Simulation summary

* PtInGe [C2/m]: r2SCAN meta-GGA nearest neighbours (Pt–Ge) 2.51 Å, nearest neighbours (Pt–In) 2.75 Å
* ScNi [Pnma]: r2SCAN meta-GGA mean Bader basin volume (Sc) 11.5 Å³, mean Bader basin volume (Ni) 21.1 Å³
* Rb2AuI6 [P-1]: r²SCAN+rVV10 states at Fermi level with spin-orbit coupling 0.17 per eV per atom
* PtV2Te6 [C2/m]: r²SCAN+rVV10 plasma frequency 1.27 eV, rms Fermi velocity 2.59 ×10⁵ m/s, resistivity times mean free path 86.2 ×10⁻¹⁶ Ω m², lowest plasma frequency 0.73 eV, highest plasma frequency 1.50 eV, resistivity times mean free path along best axis 61.0 ×10⁻¹⁶ Ω m²
* Y3MgAgAu2Ga2 [Amm2]: r2SCAN meta-GGA states at the Fermi level per eV per atom of its element (Y 4d) 0.76, states at the Fermi level per eV per atom of its element (Ag 4d) 0.046, states at the Fermi level per eV per atom of its element (Au 5d) 0.065, states at the Fermi level per eV per atom of its element (Ga 4s) 0.033, states at the Fermi level per eV per atom of its element (Ga 4p) 0.48
* Hf2TiPd3 [Cmmm]: r2SCAN meta-GGA log moment slope with log volume 0.99, hydrostatic bulk modulus 145 GPa
* Co2FeF6 [C2/m]: r²SCAN+U elastic constant (C11) 163 GPa, elastic constant (C12) 96.0 GPa, elastic constant (C13) 85.5 GPa, elastic constant (C22) 155 GPa, elastic constant (C23) 82.3 GPa, elastic constant (C33) 99.6 GPa
* Sc3Ga2Al [Cmmm]: r2SCAN meta-GGA mean Bader basin volume (Sc) 12.4 Å³, mean Bader basin volume (Ga) 25.4 Å³, mean Bader basin volume (Al) 24.9 Å³